According to PBEsol, HP2-S2Si (P2_1/c, monoclinic) has a mean electron mass of 0.85 electron masses. At the r2SCAN+D3(BJ) level, CS14 (R-3m, rhombohedral) (pressure: 6 GPa) shows a mean electron mass of 0.60 electron masses. At the r2SCAN level, Fr2H4Ni (I4/mmm, tetragonal) (pressure: 1.5 GPa) shows a mean electron mass of 0.47 electron masses. At the r2SCAN+D3(BJ) level, C4H5F2NO2 (P21/c) (at 1.5 GPa) shows a mean electron mass of 3.04 electron masses. According to HSE06+D3, C10H10Au2Cl2N2S2 (P-1, triclinic) (remark: doubtful) has a mean electron mass of 4.01 electron masses. At the GLLB-SC level, Hf2SnGeO8 (I-4m2) shows a mean electron mass of 0.47 electron masses. According to r2SCAN+rVV10, Cl4H2Si2 (P2_1/c, monoclinic) (remark: doubtful) has a mean electron mass of 1.83 electron masses. At the PBEsol level, Bi2Ge2S7 (C2/m, monoclinic) shows a mean electron mass of 0.30 electron masses. At the HSE06 level, HfO6Pb2Zr (Fm-3m, cubic) (at the lattice parameters of Pb2HfTiO6) shows a mean electron mass of 0.27 electron masses. According to rev-vdW-DF2, MoTe2 (P-6m2, hexagonal) (pressure: 2 GPa) has a mean electron mass of 0.47 electron masses. According to r2SCAN, Al4GeSnTe2 (I-4, tetragonal) has a mean electron mass of 0.22 electron masses. According to PBEsol+D3(BJ), Na2SrSe2 (P-3m1) has a mean electron mass of 0.22 electron masses. According to PBEsol, GeMg2P4Si (I-4, tetragonal) (remark: doubtful) has a mean electron mass of 0.40 electron masses. At the optB88-vdW level, Ge6H14O5 (C2, monoclinic) (pressure: 3 GPa) shows a mean electron mass of 0.80 electron masses. According to r2SCAN, As2CdCoMgO8 (P1, triclinic) has a mean electron mass of 0.40 electron masses. According to r2SCAN+D3(BJ), LiO2Br (P42/ncm) has a mean electron mass of 0.99 electron masses.